At the DFT (PBEsol) level, Au substituting for Cu at the Σ5 (210)[001] symmetric tilt grain boundary in fcc Cu (one Au atom per 0.14 nm² of boundary, pulled along its normal at 0 K with the lateral lattice held, 30-site bicrystal 3.6 Å across at its narrowest with boundaries 12 Å apart, strain counted from the clean bicrystal's length, tension positive) shows a normal stress at 0% strain of -5.0 GPa, a normal stress at 3% strain of 1.5 GPa, a normal stress at 6% strain of 6.8 GPa, a normal stress at 9% strain of 11.1 GPa, a normal stress at 12% strain of 14.5 GPa and a normal stress at 15% strain of 17.3 GPa.